DFT results

| Crystal | Symmetry | Theory | Remark | Result |
|---|---|---|---|---|
| MgCdSi2As4 | I-4 | r2SCAN | - | maximum phonon wavenumber 416 cm^-1; highest longitudinal-optic mode frequency at the Brillouin zone centre 407 cm^-1; phonon band centre 212 cm^-1; Debye temperature from the mean lattice vibrational frequency 408 K; width of the widest forbidden frequency range between phonon bands 58 cm^-1; zero-point energy correction 39.5 meV/atom |
| MgInAlSe4 | I-4 | r²SCAN+rVV10 | - | maximum phonon wavenumber 392 cm^-1; highest longitudinal-optic mode frequency at the Brillouin zone centre 392 cm^-1; phonon band centre 180 cm^-1; Debye temperature from the mean lattice vibrational frequency 345 K; width of the widest forbidden frequency range between phonon bands 44 cm^-1; zero-point energy correction 33.5 meV/atom |
| SrSn2As2 | R-3m | r²SCAN+rVV10 | may be too low, without LO-TO splitting | maximum phonon wavenumber 199 cm^-1 |
| Nd2MgCu2 | P4/mbm | r2SCAN | - | maximum phonon wavenumber 198 cm^-1; phonon band centre 115 cm^-1; Debye temperature from the mean lattice vibrational frequency 220 K; width of the widest forbidden frequency range between phonon bands 0 cm^-1; zero-point energy correction 21.3 meV/atom; gravimetric heat capacity at constant volume (298 K) 0.275 J/g·K |